Calculated properties

r²SCAN+U run on tetragonal Cs2SrU2O7 (I4/mmm) finished: sizes of spin moments (with spin-orbit coupling, U) = 0.80 μB
r²SCAN+rVV10 run on Sn3GeBr8 (R-3m) finished: mean electron mass = 0.45 electron masses
r²SCAN run on Sc3Zr2TaN6 (C2/m) finished: plasma frequency = 5.88 eV, rms Fermi velocity = 7.32 ×10⁵ m/s, resistivity times mean free path = 10.9 ×10⁻¹⁶ Ω m², lowest plasma frequency = 5.28 eV, highest plasma frequency = 6.16 eV, resistivity times mean free path along best axis = 10.0 ×10⁻¹⁶ Ω m²
r²SCAN run on rhombohedral Ba2Sr2In3 (R-3m) finished: resistivity times mean free path along worst axis = 71.0 ×10⁻¹⁶ Ω m², spin polarisation of current = -98 %